When the gas-phase abstraction Ru(acac)3 + CH3 → Ru(CH3C(O)CHC(CH2)O)(acac)2 + CH4 (acac: acetylacetonate) is calculated with PBE0-D3(BJ)//ωB97X-D3(BJ) (remark: the same calculation in ωB97M-V missed its lab check on transition metals' reaction enthalpies), the enthalpy of reaction at 298 K is -54.6 kJ mol⁻¹. When Mg in place of one Ni atom 1.7 Å below the ferromagnetic Ni(100) surface is calculated with BEEF-vdW on rescaled rev-vdW-DF2 geometries (remark: the same calculation in rev-vdW-DF2 missed its lab check on pure metals), the reaction energy for substituting Mg for Ni, consuming solid Mg and forming ferromagnetic solid Ni is -0.19 eV and the E_segr from a like site at 5.2 Å depth to this site (negative if exothermic) is 0.02 eV. We ran harmonic transition-state theory on optB88-vdW//rev-vdW-DF2 on the reaction CH3C(O)CHC(CH2)O* → CH2C(O)CHC(CH2)O* + H* on Sc/Si-terminated ScSi(010) (axes c < a < b) (remark: the same calculation in rev-vdW-DF2 missed its lab check on barriers) and found that its log10(k1/s⁻¹), forward step, T = 200 °C is 5.6, its log10(k1/s⁻¹), forward step, T = 300 °C is 6.8, its log10(k1/s⁻¹), forward step, T = 400 °C is 7.6 and its log10(k_rev/s⁻¹) at 300 °C, per site at unit coverages is 5.0. When a Co atom (in C5H5Co; bonded to 5 C, and to 3 Pt of the surface) of the adsorbed product of the step Co(C5H5)(CO)* → Co(C5H5)* + CO* (earlier: CoCp(CO)2 dissociates at its bond to CO) on clean Pt(111) (coverage 0.94 per nm²) is calculated with r2SCAN ΔSCF on r2SCAN+rVV10 geometries (remark: its lab check passed, but had no case like this; the program warned about the relaxation's electronic state; its calibration, in a metal, may not carry over; the product may have lower forms; less sure for a transition metal in a compound), the Co 2p3/2 BE (vs. EF, one-point calibration to experiment) is 778.43 eV. When amorphous Ta39Al14N47 with one Ta atom replaced by Pt (mean over sites) is calculated with RPBE on r2SCAN geometries (remark: not checked against measurements; a learned potential made the glass), the E_sub with μ_Pt and μ_Ta set to the bulk elements is 1.25 eV. We ran rev-vdW-DF2 on NH3 on CH2CHCH2/Rh(211) at a precoverage of 2.8 CH2CHCH2/nm² (1.07 nm² cell) and found that its closest N(ads)–Rh(surf) contact is 2.13 angstrom and its maximum N-H bond length within the adsorbate is 1.03 angstrom. When a C atom (bonded to H and 2 C) of intact adsorbed acetylacetone (enol) on C-type (bixbyite) In2O3(111) without adsorbates (coverage 0.56 per nm²) is calculated with r2SCAN ΔSCF on r2SCAN+rVV10 geometries (remark: at best metastable, as a reacted form is lower), the C 1s binding energy (referenced to the vacuum level of the adsorbate-free surface, calibrated to one measured line) is 288.67 eV. When a free-standing (011) slab of polar orthorhombic (Pca21) Hf0.5Zr0.5O2 with 8 cation layers (polar axis c, Hf and Zr in alternate planes, with 3 × (O added as a peroxide) on each face per 37 Å² cell) is calculated with r2SCAN+rVV10 (remark: not checked against measurements), the E_rel of the parent crystal (reference: bulk monoclinic P21/c) is 38.7 meV per cation and the vacuum level step across the film (positive-polarization side minus negative-polarization side) is -1.17 eV. When the reaction Si3H8* → SiH3SiH2* + SiH3* on Si-terminated CoSi2(111) precovered with 1.3 iPr-amd per nm² (1.49 nm² cell, iPr-amd: N,N'-diisopropylacetamidinate) is calculated with harmonic transition-state theory on RPBE//rev-vdW-DF2 (remark: a lower path, on which other bonds change too, may exist; only an estimate, as no saddle converged), the log10(k_rev/s⁻¹) at 300 °C, per site at unit coverages is 0.7 and the decadic logarithm of the reactive sticking coefficient at 300 °C in the absence of blocking by the layer is -21.4. We ran r2SCAN+rVV10 on a cluster of 3 Co atoms on the bare GaN(10-10) surface (lowest form found, unreacted with the surface) (remark: this method missed its lab check; the intact adatom is only metastable; a much lower form may have been missed) and found that its island binding energy per atom with respect to well-separated adatoms (> 0 if bound) is 0.56 eV and its E_(N−1) + E1 − EN (adsorbed clusters and isolated adatom) is 0.80 eV. When the post-reaction complex for the gas-phase ligand metathesis NbH2F3 + AlH3 → NbH3F2 + AlH2F (singlet) is calculated with PBE0-D3(BJ)//ωB97X-D3(BJ) (remark: not checked against measurements), the enthalpy at 298 K with respect to the infinitely separated reactants is -168.9 kJ mol⁻¹. When an O atom (bonded to 1 In and 3 Zn at 1.91 to 2.15 Å) in amorphous In-Zn mixed oxide with a molar In-to-Zn ratio of 1:2 (defect-free, quenched sample 7) is calculated with HSE06 on r2SCAN geometries (remark: such values missed their lab check; a learned potential made the glass; the sign means little, as η is near 1), the ¹⁷O QCC (C_Q) is -1.52 MHz. We ran r2SCAN-D4/SMD//B3LYP-D4 on the breaking of the Ti-O bond in a cluster model of TiO2, TiF3-OTi(OH)3, on reaction with H3PO4 in the aqueous phase (3 further explicit waters, etchant at 1 mol/L, a path on which the metal first binds the new group) (remark: this method missed its lab check; includes the metal's uptake of water; the metal may hold too few waters; forms with a further bridge, which can be much lower, were left out) and found that its Gibbs free energy of the reactant complex relative to the separated reactants at 25 °C is -45.0 kJ mol⁻¹, its G(TS1) − G(separated reactants) for Ti–O formation at 25 °C is -24.9 kJ mol⁻¹, its Gibbs free energy of the first intermediate (bond intact, new non-water ligand on the metal) relative to the separated reactants at 25 °C is -63.8 kJ mol⁻¹, its ΔG‡(TS2, H transfer) measured from the separated reactants at 25 °C is -43.5 kJ mol⁻¹, its free energy of intermediate 2, with the bond unbroken and a new non-aqua ligand on the metal centre, relative to the isolated reactants at 25 °C is -49.2 kJ mol⁻¹ and its Gibbs energy ΔG of the Ti–O bond-breaking transition state TS3 at 25 °C referenced to infinitely separated reactants is -18.1 kJ mol⁻¹. When the gas-phase dissociative ionization e⁻ + CoCp(C2Me2)(CO) → CoCp(CO) + MeC≡CMe⁺ + 2 e⁻ (C2Me2: 2-butyne) is calculated with B2GP-PLYP-D3(BJ)//ωB97X-D3(BJ) (remark: not checked against measurements; the double hybrid and the other functionals disagree), the 0 K thermochemical threshold energy is 11.21 eV. When a substitutional Mo impurity at the Zn site (Mo_Zn) in zinc oxide (ZnO) (charge +3, spin 1/2, about Cs symmetry, nucleus: O with 3 Zn at 1.95 to 1.98 Å and 1 Mo at 2.16 Å, 2.16 Å from the atom with the most spin) is calculated with r2SCAN on HSE06 geometries (remark: the sign means little, as η is near 1), the eQV_zz/h at the ¹⁷O nucleus is 0.34 MHz. When the aqueous cleavage of the Si-H bond of SiH3-H by OH⁻ with N(CH3)4⁺ (3 further explicit waters, etchant at 1 mol/L, its parts already together, associative path) is calculated with ωB97M-V/SMD//B3LYP-D4 (remark: this method missed its lab check; no saddle was found, so a constrained structure stands in for it), the Gibbs free energy change ΔG on going from the separated reactants to the second TS (Si–H scission) at 25 °C is 45.1 kJ mol⁻¹.